Sn<sub>3</sub>Si (space group P-4m2), uniaxial strain ε = -0.8% along [110] | DFT-PBEsol | energy relative to the unstrained structure: 0.291 meV/atom | uniaxial stress (+ tensile, − compressive): -0.396 GPa